Relaxed structures from a DFT study of the reaction Mo(CH2CHCH2)Cp(CO)2* + O* → Mo(CH2CHCH)Cp(CO)2* + OH* on Mo(110) precovered with 9.1 O per nm²

They can include metastable forms and reference structures, such as a clean host or a free molecule. Learned potentials proposed many of the starting structures, and made any amorphous part.

A slab (Mo100O16), relaxed in rev-vdW-DF2 with the first 50 atoms held:
116
Lattice="13.6343 0 0 -4.5448 12.8545 0 0 0 25" pbc="T T F"
Mo 0 0 6
Mo 2.727 0 6
Mo 5.454 0 6
Mo 8.181 0 6
Mo 10.907 0 6
Mo -0.909 2.571 6
Mo 1.818 2.571 6
Mo 4.545 2.571 6
Mo 7.272 2.571 6
Mo 9.998 2.571 6
Mo -1.818 5.142 6
Mo 0.909 5.142 6
Mo 3.636 5.142 6
Mo 6.363 5.142 6
Mo 9.089 5.142 6
Mo -2.727 7.713 6
Mo 0 7.713 6
Mo 2.727 7.713 6
Mo 5.454 7.713 6
Mo 8.181 7.713 6
Mo -3.636 10.284 6
Mo -0.909 10.284 6
Mo 1.818 10.284 6
Mo 4.545 10.284 6
Mo 7.272 10.284 6
Mo 0.909 1.286 8.226
Mo 3.636 1.286 8.226
Mo 6.363 1.286 8.226
Mo 9.089 1.286 8.226
Mo 11.816 1.286 8.226
Mo 0 3.856 8.226
Mo 2.727 3.856 8.226
Mo 5.454 3.856 8.226
Mo 8.181 3.856 8.226
Mo 10.907 3.856 8.226
Mo -0.909 6.427 8.226
Mo 1.818 6.427 8.226
Mo 4.545 6.427 8.226
Mo 7.272 6.427 8.226
Mo 9.999 6.427 8.226
Mo -1.818 8.998 8.226
Mo 0.909 8.998 8.226
Mo 3.636 8.998 8.226
Mo 6.363 8.998 8.226
Mo 9.089 8.998 8.226
Mo -2.727 11.569 8.226
Mo 0 11.569 8.226
Mo 2.727 11.569 8.226
Mo 5.454 11.569 8.226
Mo 8.181 11.569 8.226
Mo 4.521 2.6 10.448
Mo 7.273 2.576 10.437
Mo 9.092 5.141 10.437
Mo 6.335 5.161 10.447
Mo 11.805 5.153 10.413
Mo 8.154 7.721 10.426
Mo -0.914 10.289 10.448
Mo 2.699 0.02 10.473
Mo 5.452 0.005 10.463
Mo 8.177 0.004 10.468
Mo 10.873 0.016 10.473
Mo 13.592 0.015 10.495
Mo 1.772 2.603 10.487
Mo 9.982 2.581 10.464
Mo 12.69 2.6 10.47
Mo 0.886 5.165 10.476
Mo 3.602 5.172 10.471
Mo -0.003 7.712 10.453
Mo 2.714 7.726 10.492
Mo 5.436 7.737 10.485
Mo 10.894 7.722 10.454
Mo 1.819 10.279 10.455
Mo 4.538 10.286 10.467
Mo 7.249 10.29 10.451
Mo 9.973 10.285 10.458
Mo 9.973 6.465 12.534
Mo 3.514 1.312 12.642
Mo 6.23 1.314 12.625
Mo 5.441 3.817 12.595
Mo 8.073 3.89 12.585
Mo 7.32 6.401 12.594
Mo -1.016 6.516 12.65
Mo -1.822 9.062 12.571
Mo 8.145 11.642 12.649
Mo 0.777 1.37 12.72
Mo 11.699 1.367 12.715
Mo 2.672 3.886 12.726
Mo -0.161 3.985 12.692
Mo 10.799 3.976 12.661
Mo 4.523 6.407 12.725
Mo 1.73 6.501 12.748
Mo 3.581 9.032 12.72
Mo 6.404 8.976 12.674
Mo 0.851 9.113 12.704
Mo 9.086 9.07 12.65
Mo -2.724 11.596 12.731
Mo -0.033 11.641 12.657
Mo 2.675 11.591 12.705
Mo 5.432 11.559 12.727
Mo 8.933 1.289 12.756
O 9.455 2.953 13.81
O 6.061 7.282 13.822
O -3.142 9.898 13.847
O 1.341 12.609 13.85
O 2.268 2.231 13.868
O -0.593 2.347 13.874
O 4.2 4.702 13.862
O 1.282 4.85 13.864
O 3.189 7.36 13.884
O 0.213 7.531 13.858
O 5.097 9.889 13.872
O 2.232 9.973 13.916
O -4.095 12.529 13.858
O -1.318 12.54 13.878
O 4.078 12.564 13.898
O 6.833 12.558 13.861
